Calculated properties

[DFT (PBEsol)] Si3Ge5 (P-43m), Ga substituting for Si, 8.33% Ga: calculated gap between filled and empty levels = 0.000 eV